Simulation summary

compound	symmetry	method	result
Ba3CdO9Te2	P-3m1	r²SCAN	absorptive part of the interband relative permittivity at 3 eV 0.79; absorptive part of the interband relative permittivity at 5 eV 1.4
AsCHf2	R3m	r²SCAN	absorptive part of the interband relative permittivity at 0.5 eV 13; absorptive part of the interband relative permittivity at 0.75 eV 11; absorptive part of the interband relative permittivity at 1 eV 6.1; absorptive part of the interband relative permittivity at 1.25 eV 5.5; absorptive part of the interband relative permittivity at 1.5 eV 8.0; absorptive part of the interband relative permittivity at 2 eV 11
Ir2RhV	Amm2	r²SCAN	absorptive part of the interband relative permittivity at 3 eV 33; absorptive part of the interband relative permittivity at 5 eV 9.8
As2MgPd7Te2	I4/mmm	r²SCAN	absorptive part of the interband relative permittivity at 3 eV 8.7; absorptive part of the interband relative permittivity at 5 eV 4.0
Ge7La3	Cmmm	r²SCAN	absorptive part of the interband relative permittivity at 3 eV 19; absorptive part of the interband relative permittivity at 5 eV 7.7
CaRh2Ga	P63/mmc	r²SCAN	absorptive part of the interband relative permittivity at 3 eV 7.6; absorptive part of the interband relative permittivity at 5 eV 5.6
GaNi4Sc	Cmmm	r²SCAN	absorptive part of the interband relative permittivity at 0.5 eV 100; absorptive part of the interband relative permittivity at 0.75 eV 51; absorptive part of the interband relative permittivity at 1 eV 40; absorptive part of the interband relative permittivity at 1.25 eV 31; absorptive part of the interband relative permittivity at 1.5 eV 25; absorptive part of the interband relative permittivity at 2 eV 19
Cu2Ga2Hf	P4/nmm	r²SCAN	absorptive part of the interband relative permittivity at 3 eV 14; absorptive part of the interband relative permittivity at 5 eV 9.3